Calculated properties

DD-RSH-CAM gives Sb on Mg's site in Mg3CdTe4 (P-43m) (an ordered alloy) a free-to-bound emission linewidth at 300 K (hole capture in charge state 0) of 0.50 eV.

HSE06 gives I_{P} in zincblende AlP (remark: a charge may not be stable) a free-to-bound emission linewidth at 300 K (hole capture in charge state +1) of 0.32 eV.

HSE06 gives Pd_{Al} in rhombohedral perovskite LaAlO3 an emission linewidth at 300 K for electron capture by the +1 charge state of 0.83 eV.

DD-RSH-CAM gives Cu on Al's site in AlSb (F-43m) (remark: may be too deep; this method missed its lab check on levels) an emission linewidth at 300 K for electron capture by the -1 charge state of 0.20 eV.

DD-RSH-CAM predicts that Mn on Hf's site in HfZrO4 (P21) (an ordered alloy) (remark: this method missed its lab check on levels) has an emission linewidth at 300 K for electron capture by the -1 charge state of 0.88 eV.

DD-RSH-CAM predicts that Re_{Ti} in tetragonal PbTiO3 (P4mm) has a free-to-bound emission linewidth at 300 K (hole capture in charge state 0) of 0.73 eV.

HSE06 predicts that P_{Zn} in MgZnSe2 (P-4m2) (alloy with ordered site occupancies) has a free-to-bound emission linewidth at 300 K (hole capture in charge state 0) of 0.53 eV.

HSE06 gives Ca_{B} in Al7BN8 (Cm) (alloy with ordered site occupancies) (remark: not checked against measurements) an emission linewidth at 300 K for electron capture by the 0 charge state of 0.63 eV.